## trigonal Sc2In2N3 (space group P-3m1, No. 164), treated as non-magnetic
r²SCAN results
V/N: 13.9 Å^3/atom

## tetragonal CuMgCdInSe4 (space group I-4, No. 82)
DD-r²SCANH with spin-orbit coupling results
DD-r²SCANH direct–fundamental gap difference E_g,dir − E_g: 0.00 eV

## skutterudite CoAs3 (space group Im-3, No. 204)
r²SCAN results
energy released in the reaction with solid sulfur: 0.33 eV per S atom
weight gain in the first step of sulfur uptake: 33.9 %

## trigonal Co5Al2Te3 (space group P-3m1, No. 164)
r²SCAN+rVV10 results
V/N: 16.3 Å^3/atom

## tetragonal BaZr4Si2 (space group P4/mmm, No. 123)
r²SCAN results
ΔH_f: -0.41 eV per atom

## rhombohedral CoRu3 (space group R-3m, No. 166)
r²SCAN results
calculated energy gap: 0.00 eV

## orthorhombic HfMnB4 (space group Pbam, No. 55)
r²SCAN results
net magnetization: 0.00 μ_B/atom

## monoclinic Bi2CrS4 (space group P21/m, No. 11)
r²SCAN+rVV10 results
ρ: 6.24 g/cm³
E_hull (compound itself excluded from the hull): 52 meV per atom
energy of cohesion: 3.62 eV per atom
total DOS at the Fermi energy: 0.06 per eV per atom

## orthorhombic CoPd5Si2 (space group Pmc21, No. 26)
r²SCAN results
ρ: 9.52 g/cm³
E_hull (compound itself excluded from the hull): 90 meV per atom
energy of cohesion: 4.79 eV per atom
total DOS at the Fermi energy: 0.32 per eV per atom

## monoclinic Mn2Fe5GaN8 (space group Cm, No. 8), (10-1) surface plane
r²SCAN results
E_surf: 1.33 J/m^2

## rhombohedral BC6N (space group R3m, No. 160)
r²SCAN results
ΔH_f: -0.13 eV per atom

## monoclinic YFeScCrN4 (space group P21/m, No. 11)
r²SCAN results
V/N: 11.1 Å^3/atom

## GeTaS4 (space group C2/m)
r²SCAN+rVV10 results
ΔH_f: -0.72 eV per atom

## orthorhombic LaBiZnO4 (space group P212121, No. 19)
r²SCAN+rVV10 results
ρ: 7.46 g/cm³
E_hull (compound itself excluded from the hull): 60 meV per atom
energy of cohesion: 5.10 eV per atom

## monoclinic Cu2MoTe5 (space group P2, No. 3)
r²SCAN+rVV10 results
V/N: 27.5 Å^3/atom

## RuO2 (space group P42/mnm)
GGA-PBEsol results
shear modulus: 97 GPa
tensile modulus: 262 GPa

## VIrBe2 (space group Fm-3m)
r²SCAN results
ΔH_f: -0.41 eV per atom

## BaCa2MnPHF4 (space group R3m)
HSE results
calculated smallest direct gap: 2.05 eV

## Ni3InP5 (space group Pmn21)
r²SCAN+rVV10 results
V/N: 14.6 Å^3/atom

## orthorhombic SrMg2O3 (space group Cmcm, No. 63)
r²SCAN results
net magnetization: 0.00 μ_B/atom

## hexagonal Pt4CuSb3 (space group P63/mmc, No. 194)
r²SCAN+rVV10 results
ρ: 13.38 g/cm³
E_hull (compound itself excluded from the hull): 47 meV per atom
energy of cohesion: 4.95 eV per atom
total DOS at the Fermi energy: 0.44 per eV per atom

## orthorhombic Ba2La2NbAs5 (space group Pmc21, No. 26)
r²SCAN results
ΔH_f: -1.39 eV per atom

## monoclinic VSI (space group C2/m, No. 12)
r²SCAN+rVV10 results
ρ: 4.74 g/cm³
energy of cohesion: 4.14 eV per atom

## triclinic ScS2 (space group P-1, No. 2)
r²SCAN+rVV10 results
V/N: 19.9 Å^3/atom